Calculated properties

AgCu2S2O10 (space group C2/m), -1% uniaxial strain along [010] | DFT (r2SCAN) | strain energy: 0.406 meV per atom | uniaxial normal stress (compression negative): -0.675 GPa
Ta₂NiCo₆Si₂ (space group P3m1) | vdW-DF-C09 | near-Fermi-level density of states (DOS, window half-width ≈ 0.4 eV): 0.919 states/eV per atom